Calculated properties

Task: estimate the vdW-DF-C09 result for GeSi2 (space group I41/amd) (at 1.5 GPa).
Answer: computed minimum direct band gap 0.403 eV